Calculated properties

gaseous PMe2(NEtMe), name: (ethylmethylamino)dimethylphosphine; binary-encounter-Bethe (BEB) theory on Hartree-Fock orbitals with an ωB97M-V threshold (remark: not checked against measurements); electron-impact ionization rate coefficient (Maxwellian electrons, kT = 2 eV): 7.2e-16 m³/s; electron-impact ionization rate coefficient (Maxwellian electrons, kT = 3 eV): 4.8e-15 m³/s; electron-impact ionization rate coefficient (Maxwellian electrons, kT = 5 eV): 2.8e-14 m³/s; electron-impact ionization rate coefficient (Maxwellian electrons, kT = 10 eV): 1.4e-13 m³/s
gas-phase ligand exchange Rh(Me-amd)(CO)2 + AlCl3 → RhCl(CO)2 + Al(Me-amd)Cl2, Me-amd: N,N'-dimethylacetamidinate; transition-state theory with Eckart tunneling on ωB97M-V//ωB97X-D3(BJ) (remark: not checked against measurements; in ωB97M-V at 300 °C it's limited by collisions, so only an upper bound; overstated, as the saddle lies below the reactants; the pair may be trapped as a complex); log10 of the reaction probability per collision (100 °C, high-pressure limit): 0.0; log10 of the reaction probability per collision (200 °C, high-pressure limit): 0.0; log10 of the reaction probability per collision (300 °C, high-pressure limit): 0.0; log10 of the reaction probability per collision (400 °C, high-pressure limit): 0.0
ZrO2 (polar orthorhombic Pca2₁) doped with Lu on 6.25% of the cation sublattice and charge-balanced by vacancies on 1.56% of O sites, ε = +2% (biaxial), (111) film, Zr30Lu2O63 SQS supercell, uniform P reversal along the tetragonal-mediated path; r2SCAN+rVV10 (remark: the tetragonal structure is distorted); volume per cation site (at the transition state): 34.69 Å³; calculated band gap (at the transition state): 4.10 eV
reaction AlH3(N(CH3)3)* → AlH2(N(CH3)3)* + H* on Al-terminated RuAl(100) precovered with 7.4 CO per nm², in-plane cell area 1.07 nm²; r2SCAN+rVV10//rev-vdW-DF2 (remark: the same calculation in rev-vdW-DF2 missed its lab check on clean surfaces' barriers); activation barrier from the adsorbed reactant: 1.15 eV; energy of the transition state relative to the gas-phase reactant: -1.57 eV; energy of the transition state less that on the clean surface, both relative to the gas: -0.25 eV
cleavage of the Si–O bond by aqueous OH⁻ in the Si(OH)3-OSi(OH)2F cluster model of SiO2, explicit solvation by 3 further H2O, 1 mol dm⁻³ etchant, by an associative mechanism; LC-ωPBE-D3(BJ)/SMD//B3LYP-D4 (remark: this method missed its lab check); Gibbs energy barrier at 25 °C (largest rise from the reactants or any minimum reached first): 65.6 kJ/mol; log10 of the Eyring rate per bond in s⁻¹ (25 °C, 1 mol/L of etchant): 1.3
diamond cubic silicon, In-In pair (InSi–InSi), lowest formation energy configuration for each q; r2SCAN; relaxation volume (charge -1, Fermi level at the valence band top): 22.3 Å³; relaxation volume (charge -1, Fermi level at the conduction band bottom): 25.1 Å³; slope of the formation energy with tensile biaxial strain in the (001) plane (charge -1, Fermi level at the valence band top): -171 meV/%; slope of the formation energy with tensile strain under uniaxial stress along [110] (charge -1, Fermi level at the valence band top, minimum over orientations): -113 meV/%; slope of the formation energy with tensile strain under uniaxial stress along [110] (charge -1, Fermi level at the valence band top, maximum over orientations): -47 meV/%
Cp adsorbed on Al-terminated Ni2Al3(10-11); rev-vdW-DF2; shortest bond from adsorbate C to surface Al: 2.04 Å; longest C-C bond length within the adsorbate: 1.56 Å
reaction Al(N(CH3)3)* → Al* + N(CH3)3* on Al/Cu-terminated η2-CuAl(001) (axes b < c < a); rev-vdW-DF2 (remark: this method missed its lab check); activation barrier from the adsorbed reactant: 0.73 eV
gaseous Te(tBu)Cl⁺, doublet, cation of: (tert-butyl)chlorotellurium; ωB97X-D3(BJ); Hirshfeld charge on the Te atom: 0.68 e; Hirshfeld charge on the tert-butyl ligand: 0.28 e; Hirshfeld charge on the Cl atom: 0.05 e; Hirshfeld spin population on the Te atom: 0.82; Hirshfeld spin population on the tert-butyl ligand: 0.05; Hirshfeld spin population on the Cl atom: 0.13
hexagonal boron nitride, Mg-Si pair (MgB–SiB), at the measured lattice, charge +1, spin 1/2, about C1 symmetry, nucleus: N with 1 B at 1.39 Å, 1 Si at 1.63 Å and 1 Mg at 1.97 Å, 2.6 Å from the atom with the most spin; HSE06; principal ¹⁴N hyperfine value (smallest in size): 19.3 MHz; principal ¹⁴N hyperfine value (middle in size): 19.7 MHz; principal ¹⁴N hyperfine value (largest in size): 37.0 MHz; core-polarization part of the isotropic ¹⁴N hyperfine coupling: -5.37 MHz
cubic boron arsenide (F-43m), Ti incorporated on the B sublattice (TiB), total spin moment of 1 μB in the 0 charge state and 2 μB in the -1 charge state; DD-r2SCAN (remark: such values missed their lab check); vertical emission energy if radiative (electron capture at charge 0): 0.53 eV; vertical photoionization energy (electron release from charge -1): 0.59 eV; vertical emission energy if radiative (hole capture at charge -1): 1.29 eV; vertical photoionization energy (hole release from charge 0): 1.35 eV
zinc blende ZnO with Mn on 8.33% of the cation sites, stress-free, one quasi-random Zn44Mn4O48 cell; r2SCAN (remark: not checked against measurements); lattice constant a: 4.567 Å
α-cristobalite SiO2(101) surface with 4.9 single silanol groups per nm², C atom (in C2H6Ga; bonded to 2 H, C and Ga) of the adsorbed product of the step O-GaEt2* → O-GaHEt* + CH2=CH2 (earlier: GaEt3 binds at O-H and loses Et as C2H6), adsorption density 0.61 nm⁻²; HSE06 ΔSCF on r2SCAN+rVV10 geometries (remark: its lab check passed, but had no case like this; the product may have lower forms); core-level C 1s binding energy (from the vacuum level of the adsorbate-free surface, calibrated to one measured line): 289.56 eV
zircon-type hafnium orthosilicate, P-Y pair (PSi–YHf), charge -1, spin 1/2, about C1 symmetry, nucleus: O with 1 P at 1.61 Å and 2 Hf at 2.19 to 2.30 Å, 1.61 Å from the atom with the most spin; DD-PBE0 on HSE06 geometries (remark: this charge is never the stable one); isotropic ¹⁷O hyperfine coupling a: -29.3 MHz; axial ¹⁷O hyperfine coupling b (A∥ = a + 2b): -5.67 MHz; quadrupole coupling eQVzz/h of ¹⁷O: -5.84 MHz; net spin on the atom (in its Voronoi cell): 0.037 electrons
CoF2(110), reaction CoCl2* → Co vacancy + CoCl2(g) at a top Co atom (originally bonded to 5 F), 1.25 nm² cell; rev-vdW-DF2//r2SCAN+rVV10 (remark: not checked against measurements; a structure isn't fully relaxed; its electronic state is in doubt); desorption energy of the etch product: 3.13 eV
CH3NCH2 adsorbed on the Al/Cu-terminated (101) surface of θ-CuAl2; rev-vdW-DF2 (remark: this method missed its lab check); adsorption energy (negative if bound): -1.58 eV; formation energy (against CH4(g), NH3(g) and H2(g)): 1.52 eV
clean Ru(10-10) single-crystal surface, ordered monolayer of the thiol C12H26S (R-SH → RS* + ½ H2, R = dodecyl), surface density 3.49 molecules per nm², 2 in each cell; rev-vdW-DF2 (remark: this kind of calculation missed its lab check; such tilts were far too large); mean tilt of the tails from the surface normal: 52.5 degrees
reactant-side complex (gas-phase protolysis, Al(NH2)F2 + NH3 → Al(NH2)2F + HF), spin multiplicity 1; ωB97X-D3(BJ); entropy at 298 K and 1 bar relative to the separated reactants: -130.4 J/(mol K); total Hirshfeld charge on the first reactant's atoms: -0.34 e
AlN(0001), with three F for every four top Al atoms, after replacing 6.0 N per nm² by 3 F each, removal of one surface atom as AlF3(g), 1.00 nm² cell; rev-vdW-DF2//r2SCAN+rVV10 (remark: not checked against measurements; a rebuilt layer, which a real surface needn't reach; an upper bound; the polar slab has an unscreened field); removal energy (at the easiest site found, with any ligands taken from the surface): 2.50 eV
vacant O site near the interface of the HfO2/SiO2 stack on the (001) face of Si, 2.3 Å inside a-SiO2, from interface 3, the second interface of SiO2 with HfO2, at a 2-fold Si-coordinated site; r2SCAN (remark: one site in one model; one charge is only metastable; not converged with the cell's size; the same calculation in HSE06 missed its lab check); transition level above valence band of Si (+1/0): -1.25 eV
single Zn atom on Se-deficient freestanding monolayer GaSe, one Se atom removed from the top surface, at its energetically most favourable site; r2SCAN+rVV10 (remark: a lower state that displaces an atom of the sheet isn't counted); height above the sheet's mid-plane: 1.64 Å; Bader charge of Zn: 0.03 e; Hirshfeld moment of Zn: 0.42 μB; net spin moment: 2 μB
clean Au(111) single-crystal surface, ordered monolayer of the amine C10H6F17N (R-NH2 → RNH2*, R = 1H,1H,2H,2H-perfluorodecyl), surface density 3.43 molecules per nm², 1 in each cell; rev-vdW-DF2 (remark: this kind of calculation missed its lab check; such tilts were far too large; without the herringbone reconstruction); tilt of the tails from the surface normal: 37 degrees
scandium trialuminide (Pm-3m), Si substituting for Sc at the (111) coherent twin boundary, twin and matrix are mirror images; r2SCAN (VASP) (remark: not checked against measurements; the reference site may not be converged); segregation energy (on the site nearest the fault plane, negative if bound): -0.173 eV; change in the fault energy per 1% of sites (of the Sc sites, estimated for a dilute random solution): -2.6 mJ/m²
ZB indium(III) phosphide, Pd incorporated on the In sublattice (PdIn), total spin moment of 3 μB in the 0 charge state and 2 μB in the -1 charge state; DD-r2SCAN (remark: the spin is unsure; such values missed their lab check); emission width at 0 K (electron capture at charge 0): 0.13 eV; emission width at 0 K (hole capture at charge -1): 0.12 eV
solid Ir(C12H15Si)(cod) (C12H15Si has SMILES C[Si](C)(C)[c-]1ccc2ccccc21), molecular crystal, space group Pbca, 8 formula units per primitive cell, hypothetical packing copied from the Co analogue; rev-vdW-DF2 (remark: this method missed its lab check on differences between like compounds; this functional's sublimation energies depend on the pseudopotentials); static sublimation energy (no vibrations): 129.5 kJ/mol; sublimation enthalpy at 298 K (estimated as the static energy minus 2RT): 124.6 kJ/mol; energy to separate the crystal into unrelaxed molecules: 131.0 kJ/mol; energy change of a free molecule on relaxing from its shape in the crystal: -1.4 kJ/mol
a free-standing (0001) film of 6 cation layers cut from hexagonal (P-3m1) La2O3, indexed on a 3.9 × 3.9 × 6.1 Å cell, 2×2 cell, bare, doped with 1 Hf for La and 1 N for O per 53 Å² cell, dopants in the outermost cation layer; r2SCAN+rVV10 (remark: not checked against measurements; includes a lasting rearrangement of the host); solution energy (taking up monoclinic HfO2 and NH3 and giving off hexagonal La2O3 and H2O): 3.272 eV per Hf; change on doping in the vacuum-level step (face near the dopants minus far face): -0.44 eV
4H-silicon carbide (P6_3mc), Mg-P pair (MgSi–PC), polytype 4H, +1 charge state, near-C_3v site symmetry; HSE06 at r2SCAN's lattice (remark: the ground state's spin is unsure); mean distance from Mg to 3 C neighbours (for the defect's Mg, 96-site cell, one k-point): 2.078 Å
gas-phase ligand exchange SiCl(CH3)3 + SiCl(CH3)3 → SiCl2(CH3)2 + Si(CH3)4; ωB97X-D3(BJ); Si-Cl distance (new bond in the first product): 2.06 Å; Si-Cl Mayer bond order (new bond in the first product): 1.15; Hirshfeld charge on the Si in the first product: 0.38 e; Si-C distance (new bond in the second product): 1.88 Å; Si-C Mayer bond order (new bond in the second product): 1.12; Hirshfeld charge on the Si in the second product: 0.39 e
Mo_i in amorphous Y2O3, charge q = +2, EF − E_VBM = Eg/2, mean of the per-cell minimum-energy sites; r2SCAN+rVV10 on r2SCAN geometries (remark: not checked against measurements; a learned potential made the glass; an electronic state is unsure; the glass settled further in some cells); solution energy (against bulk Mo): 1.16 eV; solution energy (against a free Mo atom): -4.82 eV
AlEt3 adsorbed on bare GaN(10-10), coverage 1.01 per nm², intact; RPBE-D3//r2SCAN+rVV10 (remark: not checked against measurements; counts from the monomer, though the vapour can be largely dimers; at best metastable, as a reacted form is lower in r2SCAN+rVV10); adsorption energy (negative if bound): -2.34 eV
wurtzite CdS (P63mc), interstitial Ag; DD-RSH-CAM (remark: a lower state may be missing; this method missed its lab check); highest stable charge: 1 e; lowest stable charge: 0.00 e
aqueous cleavage of the Si-Si bond of Si(OSiH3)(SiH3)(OH)-SiH3 (a cluster model of silicon with oxygen) by F⁻, explicit solvation by 3 further H2O, 1 mol dm⁻³ etchant, by an associative mechanism; DLPNO-CCSD(T)/CBS//B3LYP-D4 plus ωB97M-V/SMD solvation (remark: this method missed its lab check; the change with temperature is unreliable); log10 of the Eyring rate per bond in s⁻¹ (80 °C, 1 mol/L of etchant): 4.1